First-principles data

[rev-vdW-DF2] RhCp(CO)2 adsorbed on Rh(211) precovered with 7.9 O per nm², 1.78 nm² cell (remark: the layer rearranges into a higher form than its reference, and a lower one may exist; an adsorbate's ring lies on the surface, and has nearly left its metal): minimum Rh(ads)-Rh(surf) bond distance = 2.60 Å, nearest-neighbour C_ads–Rh_surf distance = 2.01 Å, longest Rh–C bond in the adsorbed species = 2.31 Å, d(Rh–H) in the adsorbate = 1.87 Å, d(C–H) in the adsorbate = 1.16 Å, length of the longest C-C bond within the adsorbed species = 1.50 Å